When the MnCoZn2(100) surface (I4/mmm) (5.5 Å thick) is calculated with PBEsol+DMFT, the long-time d-shell moment in the paramagnet (maximum over sites) is 3.622 μ_B and the largest instantaneous d-shell moment m_inst is 3.722 μ_B.
We ran WC on the (11-20) surface of Ba3Ca (P-6m2) (6.3 Å film) (remark: doubtful: a label or description may not fit the structure that was computed) and found that its near-Fermi-level density of states (DOS, window half-width ≈ 0.2 eV) is 1.789 states/eV per atom.
We ran HISS on the ordered PbS0.5Te0.5(11-20) surface (R3m) (6.4 Å thick) and found that its calculated E_g^dir is 1.967 eV.
We ran BEEF-vdW on a cadmium dopant on a silicon site in ilmenite-type zinc metasilicate (R-3) (1/14 substitution) and found that its calculated largest spacing between adjacent energy levels near the Fermi level is 3.180 eV and its calculated gap between the highest occupied and lowest unoccupied levels is 0.401 eV.
We ran DFT-PBEsol on a cadmium dopant on an iron site (next to 8 Fe) in D03 triiron silicide (1/24 substitution) (remark: doubtful) and found that its M_tot per cell is 32.51 μ_B.
When a bismuth dopant on an indium site (site 2 of 2) in ordered Sc4.5In1.5N (P-3m1) (1/6 substitution) is calculated with PET-OMat-S (machine-learned potential), the substitution energy E_sub is 0.28 eV.
When an antimony dopant on a niobium site in cubic Laves phase NbCo2 (1/8 substitution) is calculated with AM05 (remark: doubtful: it includes the strain energy of another functional's geometry), the substitution energy E_sub is 0.36 eV.
When MoNi5 (P-62m) is calculated with mBEEF, the near-Fermi-level density of states (DOS, window half-width ≈ 0.2 eV) is 1.111 states/eV per atom.
When neutral platinum on the yttrium site (site 2 of 2) in Y3TaPt12 (P4/mmm) (supercell of 32 atoms) is calculated with AM05, the near-Fermi-level density of states (DOS, window half-width ≈ 0.4 eV) is 0.647 states/eV per atom.
We ran DFT-HSE06 on a nitrogen dopant on an oxygen site in KCdCO3F (P-6c2) (1/18 substitution) (remark: doubtful: it includes the strain energy of another functional's geometry) and found that its substitution energy E_sub is 4.55 eV.
When Mg2WPd9 (P4/mmm) is calculated with GAM, the near-Fermi-level density of states (DOS, window half-width ≈ 0.4 eV) is 0.655 states/eV per atom.
We ran DFT-HSE06 on Ru2CoCu (P-6m2) (remark: doubtful: it includes the strain energy of another functional's geometry) and found that its E_f is 0.30 eV/atom.
When Y2RhAl8 (P4/mmm) is calculated with DFT-PBEsol, the near-Fermi-level density of states (DOS, window half-width ≈ 0.4 eV) is 0.310 states/eV per atom, the G_Hill is 71.33 GPa, the Young's modulus E in the Hill approximation is 170.3 GPa, the elastic modulus C11 is 195.5 GPa, the elastic modulus C12 is 36.51 GPa and the elastic modulus C13 is 44.30 GPa.
When Mo4CoGaSe8 (F-43m) is calculated with DFT-HSE06, the highest spin magnetic moment among all atomic sites is 1.783 μ_B.
When a neutral Cu-on-Pd antisite in PdCuSn2 (P-3m1) (36-atom cell, from the pure elements) is calculated with DFT-HSE06 (remark: doubtful: it includes the strain energy of another functional's geometry), the energy of formation is 1.29 eV.
When a carbon dopant on an oxygen site in zircon-type ZrSiO4 (1/24 substitution) is calculated with TM, the M_tot per cell is 2 μ_B and the highest spin magnetic moment among all atomic sites is 0.736 μ_B.